Q: What does DFT-LDA give for Co4Ru3Al [Cm] (on the lattice of Co4Cu3Al)?
A: The net magnetic moment μ is 0.29 μ_B/atom.